DFT results

transition-state theory on HSE06-D3(BJ)//r2SCAN+rVV10 run on a-HfO2 with a surface OH coverage of 6.7 per nm², reaction O-H* + Mo(PhEt)2 → O-Mo(PhEt)(PhEt·H)* (Mo(PhEt)2 = bis(ethylbenzene)molybdenum), 1.19 nm² supercell, gas pressure 10 Pa (remark: r2SCAN+rVV10 missed its lab check on sticking probabilities; a lower path may exist; crowded by its periodic images; one patch of a glass that a learned potential made; the product can fall back, so it assumes a further step that takes 1 s) finished: log10 of the net rate per site in s⁻¹, ignoring competing reactions (150 °C) = -10.1, log10 of the net rate per site in s⁻¹, ignoring competing reactions (250 °C) = -8.5, log10 of the net rate per site in s⁻¹, ignoring competing reactions (350 °C) = -8.8, log10 of the net rate per site in s⁻¹, ignoring competing reactions (450 °C) = -9.7